Calculated properties

[HSE] Na₂O₃Ti (space group C2/m): ε∞ = 3.40, frequency of the lowest-lying optic mode at the zone centre = 103 cm⁻¹, ω_max(Γ) with LO–TO splitting = 857 cm⁻¹, static birefringence = 6.33, wavenumber of the lowest infrared-active vibration = 118 cm⁻¹
[r²SCAN] BaCu₃Te₃ (space group P6₃/m): vF = 3.06 10⁵ m/s
[Boltzmann equation in PBEsol] omeiite (As₂Os): mean κL at 300 K (BTE, PBEsol) = 31.32 W/mK
[r²SCAN] OPt (space group P4₂/mmc): volumetric mass density = 13.61 g/cc, formation energy ΔEcp relative to the most competing phases = 106 meV per atom, cohesion energy = 4.66 eV/atom [expt.: density 14.1 g/cm³ (tetragonal, 298 K)]